Calculations on an orthorhombic AgAsSe(100) slab (#62) (slab: large) with r2SCAN+rVV10 yield a ΔE_ads(OH) with the XC functional of this run of 0.84 eV, a ΔE_ads(OOH) with the XC functional of this run of 4.38 eV and an adsorption energy difference (OH minus OOH) with the functional used in the calculation of -3.54 eV.